Simulation summary

Task: estimate the r²SCAN result for AgNiF4 (space group P21/c).
Answer: energy of formation -1.79 eV per atom

Task: estimate the r²SCAN result for Sr$_2$AlRuO$_6$ (space group Fm$\bar{3}$m, no. 225).
Answer: energy of formation -2.62 eV per atom

Experimentally, PbWO4 (I41/a) has a formation enthalpy of -1122 kJ/mol (298 K).
Task: estimate the HSE result for scheelite-type PbWO$_4$.
Answer: energy of formation -1.89 eV per atom

Q: What does r²SCAN give for Ti$_3$Co$_2$H$_2$ (space group I4/mmm, no. 139)?
A: The energy of formation is -0.43 eV per atom.

Q: What does GGA-PBE give for CeRe2CuSi2 (space group Cmcm)?
A: The energy of formation is -0.52 eV per atom.

Task: estimate the r²SCAN result for Cs$_5$PtAu$_3$ (space group Cmcm, no. 63).
Answer: energy of formation -0.23 eV per atom

Q: What does r2SCAN+rVV10 give for Mn$_2$ReO$_6$ (space group P4$_2$/mnm, no. 136)?
A: The energy of formation is -1.96 eV per atom.

Q: What does r²SCAN give for CsIrO$_4$ (space group C2/c, no. 15)?
A: The energy of formation is -1.00 eV per atom.

Task: estimate the r2SCAN+rVV10 result for LiH$_6$AsO$_6$ (space group P3, no. 143).
Answer: energy of formation -1.30 eV per atom

Task: estimate the r²SCAN result for CsKTe (space group Pnma, no. 62).
Answer: energy of formation -1.26 eV per atom

Q: What does r²SCAN give for FeCoP2 (space group P21/c)?
A: The energy of formation is -0.47 eV per atom.

Q: What does r²SCAN give for BaGe$_2$ (space group Cmcm, no. 63)?
A: The energy of formation is -0.34 eV per atom.

Q: What does r²SCAN give for Zr$_3$NiPd$_2$ (space group Cmcm, no. 63)?
A: The energy of formation is -0.60 eV per atom.

Task: estimate the r²SCAN result for W$_8$Os$_2$C$_7$ (space group R$\bar{3}$m, no. 166).
Answer: energy of formation -0.07 eV per atom

Q: What does r²SCAN give for VNi$_3$Al$_2$ (space group P$\bar{3}$m1, no. 164)?
A: The energy of formation is -0.49 eV per atom.

Q: What does r²SCAN give for La$_2$MgPd$_2$ (space group P4/mbm, no. 127)?
A: The energy of formation is -0.74 eV per atom.